Computed values

We ran r2SCAN+rVV10//rev-vdW-DF2 on cyclo[C(C(CH2)2)CH(O)CHC(C)CHCH](ads) + O(ads) → cyclo[C(C(CH)(CH2))CH(O)CHC(C)CHCH](ads) + OH(ads) on Ru(0001) (remark: the same calculation in rev-vdW-DF2 missed its lab check) and found that its activation barrier from the separately adsorbed reactants is 2.09 eV.
We ran RPBE//rev-vdW-DF2 on adsorbed MoO2Cl2 + adsorbed Si → adsorbed MoO2Cl + adsorbed SiCl on Si-terminated tetragonal MoSi2(112) (remark: the surface itself rearranges) and found that its activation barrier from the separately adsorbed reactants is 0.55 eV.